Simulation summary

At the GGA-PBEsol level, ZnV<sub>2</sub>O<sub>6</sub> (zinc metavanadate) (#5) (+2.25% equibiaxial strain in (001)) (remark: doubtful: the k-points may have missed a band edge, or a crossing of bands) shows a mean electron mass of 4.26 electron masses.
According to GW (G₀W₀@PBE), AlInPSb (#25) (uniaxial strain ε = +2.25% along [100]) has a calculated smallest direct gap of 0.823 eV.